Simulation summary

CsLi2SbBr6 (R-3) | LDA | V/N: 33.0 Å^3/atom
Sr2AgMg (Amm2, no. 38) | PBEsol | V/N: 33.8 Å^3/atom
CoNiCuSn2 (P3m1, no. 156) | OFR2 | V/N: 15.4 Å^3/atom
Cs2KTlF4 (Cm, no. 8) | PBEsol | V/N: 24.2 Å^3/atom